formula, symmetry, case, method, remark, result, experimental value
monoclinic Co1 Ga1 Lu1 O4, No. 8, pressure: 12 GPa, r2SCAN, -, electron effective mass 0.42 electron masses, -
orthorhombic Al6 Ir5, No. 71, -, TM, -, theoretical band gap 0.00 eV, -
tetragonal Br2 O6 Sb4 Sr1, No. 139, "biaxial ε_∥ = +0.75%, (001) plane", HSE06+D3, -, lattice constant a 3.808 Å; lattice constant c 32.23 Å; density 5.901 g/cm³; mean distance to the nearest neighbour 2.329 Å; shortest distance from Br to its first shell of neighbours 3.095 Å; longest distance from Br to its first shell of neighbours 4.127 Å, -
KVN2, Fd-3m, -, r2SCAN, -, theoretical band gap 0.79 eV, -
CdPb2ZnO4, Imm2, at 7.5 GPa, PBEsol, -, volume 14.9 Å³ per atom, -
monoclinic Ge6 H22 N2 O6 P2, No. 14, -, GW (G₀W₀@r2SCAN), -, theoretical band gap 6.15 eV, -
hexagonal Ca1 O3 Pd1, No. 194, pressure: 4 GPa, DD-r2SCANH, -, theoretical smallest direct gap 3.638 eV, -
orthorhombic Cu1 Fe1 Ge1, No. 63, cell parameters taken from FeCuSi, PBEsol, -, mean distance to the nearest neighbour 2.342 Å; mean distance from the Ge site to its 11 nearest neighbours 2.484 Å, -
rhombohedral F6 Na1 Ta1, No. 166, -, PBEsol, -, median energy of the optical transitions 11.55 eV, -
rhombohedral In1 Pd1 Sn1, No. 160, -, SevenNet-0 (machine-learned potential), -, elastic constant C11 42.26 GPa; elastic constant C12 54.90 GPa; elastic constant C13 56.92 GPa; elastic constant C33 110.3 GPa; elastic constant C44 -3.54 GPa, -
hexagonal Ge1 Ni2, No. 194, -0.8% uniaxial deformation along [11-20], LDA, -, density of states within about 0.2 eV of the Fermi level 0.617 states/eV per atom, -
tetragonal La1 Pb2 Ru2 Sr1, No. 99, -, HSE06, "doubtful: the average over energy may be far from the value at the Fermi level itself, and can even change the other way", density of states within about 0.2 eV of the Fermi level 0.601 states/eV per atom, -
tetragonal Cd5 Sr2 Zn3, No. 115, -, LAK, doubtful: it includes the strain energy of another functional's geometry, formation energy -0.19 eV per atom, -
tetragonal Co3 Rh1 Sc4, No. 123, -, rSCAN, -, theoretical band gap 0.00 eV, -
C10H4Br2N4S4, P21/c, at 1 GPa, HSE06+D3(BJ), -, lowest optical phonon at the zone centre (negative if imaginary) 34.13 cm⁻¹, -
cubic Cr1 H3, No. 221, -, rSCAN, -, volume 5.3 Å³ per atom, -
NiAg4, Immm, on the lattice of AuAg4, r2SCAN, -, density of states within about 0.2 eV of the Fermi level 0.561 states/eV per atom; shear modulus (Hill average) 19.26 GPa; Young's modulus (Hill average) 52.88 GPa; Poisson's ratio (Hill average) 0.373; longitudinal speed of sound in a polycrystal 3.177 km/s; transverse speed of sound in a polycrystal 1.431 km/s, -
rhombohedral C5 Ti2 W1 Zr2, No. 166, pressure: 16 GPa, vdW-DF3-opt1, -, density of states within about 0.4 eV of the Fermi level 0.254 states/eV per atom, -
Na2CdBr4, Cmmm, -, PBEsol, -, transverse speed of sound in a polycrystal 1.520 km/s; elastic Debye temperature 163.7 K, -
rhombohedral Ir1 Li1 O6 Si2, No. 146, -, PBEsol, -, electron effective mass 0.67 electron masses, -
orthorhombic Fe1 Si2, No. 64, "biaxial ε_∥ = -1%, (010) plane", mTASK, -, theoretical smallest direct gap 1.416 eV, "unstrained Fe1 Si2 (β, Cmce): smallest direct gap 0.89 eV (85 K, optical measurements)"
cubic Fe15 Mn1, No. 221, -, PBEsol+DMFT, -, largest lasting moment of a d shell in the paramagnet 1.964 μB; largest instantaneous moment of a d shell 2.699 μB, -
Nb6MnMg, Pm-3, -0.8% uniaxial strain along [111], HSE06, -, "energy relative to the unstrained cell -0.280 meV/atom; uniaxial stress, positive in tension 0.767 GPa", -
monoclinic Sc1 Se3 Y1, No. 11, cell parameters taken from ScBiSe3, PBEsol, -, shear modulus (Hill average) 17.45 GPa; Young's modulus (Hill average) 43.83 GPa; Poisson's ratio (Hill average) 0.256; longitudinal speed of sound in a polycrystal 3.423 km/s; transverse speed of sound in a polycrystal 1.960 km/s, -
hexagonal Al3 Pt2 U1, No. 191, -, MACE-MPA-0 (machine-learned potential), not the ground state, volume 17.5 Å³ per atom, -
cubic Ne, No. 229, -, TASK, -, theoretical smallest direct gap 17.53 eV, "Ne (solid, Fm-3m): band gap 21.4 eV (single crystal)"
NaScAg2Cl6, R3, at 6 GPa, r2SCAN, doubtful: two programs disagree under PBEsol, hole mass (harmonic mean over directions) 4.940 m_e, -
RaPtCl6, R-3m, +1.5% biaxial strain in the (0001) plane, HSE06, -, volume 28.3 Å³ per atom, -
monoclinic Bi1 Ca2 Fe1 O6, No. 12, -, PBEsol, not the ground state, magnetic moment 0.29 μB per atom, -
trigonal Ca1 Mn2 Sb2, No. 164, "biaxial ε_∥ = +1%, (0001) plane", PBEsol, not the ground state, theoretical band gap 0.00 eV, -
WNb2MoAs4, Pmm2, -, PBEsol+SOC, -, density of states within about 0.2 eV of the Fermi level 0.469 states/eV per atom, -
rhombohedral Hg3 Mg4 S6 Se1, No. 160, -, LDA, -, volume 23.6 Å³ per atom, -